antiperovskite Sr3NSb (Pm-3m) | DFT-PBEsol | bulk modulus 50 GPa
La2YAlO6 (P21/c) | MACE-MPA-0 (machine-learned potential) | energy of formation -3.49 eV/atom
Ta5Fe intermetallic (P4/mmm), (110) slab, 4.5 Å slab | HISS | spin polarisation near the Fermi level -15.90 % | largest spin moment on one atom 2.641 μB
Heusler TiCo2Al (Fm-3m), Hg_Al defect, 1/8 substitution | r2SCAN+rVV10 | density of states within about 0.4 eV of the Fermi level 0.423 states/eV per atom | spin polarisation near the Fermi level 58.18 % | net spin moment of the cell 7.073 μB | largest spin moment on one atom 0.818 μB
CaAuZn2 intermetallic (Cmcm), (010) slab, 9.9 Å slab | DFT (LDA) (remark: doubtful: it includes the strain energy of another functional's geometry) | surface energy 0.85 J/m2
BaPb2C2O6F2 (R-3m), two-dimensional crystal, layer count 1 | r2SCAN+rVV10 | mean distance to the nearest neighbour 1.678 Å | height between the outermost atoms 5.547 Å | lattice constant a 5.094 Å
ilmenite-type ZnSiO3 (R-3), (11-20) surface, 4.8 Å film | HISS | electron affinity 3.08 eV
silicon phosphide (R3m), two-dimensional crystal, 4 layers thick | HSE06+D3 | cleavage energy 0.23 J/m2
zirconium platinum silicide Zr3Pt4Si4 (Immm) | DFT-r2SCAN | lattice constant a 4.025 Å | lattice constant b 6.802 Å | lattice constant c 13.05 Å | density 10.84 g/cm³ | mean distance to the nearest neighbour 2.519 Å | mean distance from Zr to its 6 nearest neighbours 2.877 Å
scandium nickel arsenide ScNi4As2 (P42/mnm), (001) slab, 3.7 Å slab | DFT-HSE06 | work function 4.84 eV
ordered SnS0.5Se1.5 (R-3m), two-dimensional crystal, layer count 1 | rev-vdW-DF2 | calculated band gap 0.68 eV
Au8Ga3Sn2 intermetallic (C2/m), (100) slab, 13.4 Å slab | DFT-HSE06 | work function 4.42 eV
palladium selenite, neutral V_Se defect in a sheet, 40-atom simulation cell | HISS | calculated widest gap near the Fermi level 2.918 eV | calculated gap between filled and empty levels 2.918 eV | net spin moment of the cell 2 μB | largest spin moment on one atom 0.687 μB
indium selenide In8Se, thin (100)-oriented layer, ~11 Å thick, outermost In replaced by Al | DFT-r2SCAN (remark: doubtful) | density of states within about 0.2 eV of the Fermi level 0.339 states/eV per atom
SrScAgSSe2 (Cmcm) | DFT-HSE06 | calculated band gap 1.93 eV
MgZr5ScSn intermetallic (Amm2) | PET-OMat-S (machine-learned potential) | volume 22.5 Å³/atom
Pt2Se3Te (Pm), sheet, 1 layer | r2SCAN+D3(BJ) (remark: doubtful) | ionization energy 5.18 eV
zirconium iron phosphide ZrFe6P4 (P-6m2) | MS0 | density of states within about 0.4 eV of the Fermi level 0.431 states/eV per atom
Li2BaSiTe4 (I-42m) | DFT-r2SCAN | mean electron mass 0.35 m_e
AgP3O8 (C2/m), Cu_Ag defect, 1/4 substitution | r2SCAN+D3(BJ) (remark: doubtful: it relaxed to a cell whose proportions differ from the given one's by over 8%) | substitution energy 0.53 eV
KTbS2 (R-3m) | DFT-PBEsol | largest spin moment on one atom 5.865 μB
KNaSmTaO5 (P4/nmm), (100) slab, 8.5 Å slab | DFT-PBEsol | largest spin moment on one atom 4.996 μB
La2Ni2Ga intermetallic (Cmmm), (110) slab, 11.3 Å slab | DFT-r2SCAN | work function 2.41 eV
Ca4Al3GaAs4O4 (Cm) | DFT-HSE06 | volume 18.7 Å³/atom
Be8PO7 (Cm), dopants far apart | PBEsol+SOC (remark: doubtful: it includes the strain energy of another functional's geometry) | interaction energy of the pair (negative for attraction) -1.589 eV
potassium hafnium zirconium oxide K2HfZrO6 (Cm) | DFT-HSE06 | mean distance from Zr to its 6 nearest neighbours 2.113 Å
TaNb2W3 intermetallic (P4/mmm) | DFT-PBEsol | energy of formation -0.07 eV/atom
molybdenum tungsten oxide MoW2O8 (Amm2) | DFT-HSE06 | energy of formation -1.95 eV/atom
Fe10Co12AlIn intermetallic (C2/m) | DFT-PBEsol | density of states within about 0.4 eV of the Fermi level 0.790 states/eV per atom | spin polarisation near the Fermi level -56.29 % | largest spin moment on one atom 2.798 μB | energy of mixing from Fe5Co6In and Fe5Co6Al in the Immm structure 2.082 meV/atom
ReSeTe, As substituting for Se (site 1 of 2) in a sheet, 1 in 12 | DFT-HSE06 | substitution energy 1.20 eV
BaAg2BSe4 (I-42m), (100) surface, 6.8 Å film | HISS (remark: doubtful: it includes the strain energy of another functional's geometry) | surface energy 0.41 J/m2
Ni2AuCu intermetallic (P4mm) | EAM (force field) | volume 12.8 Å³/atom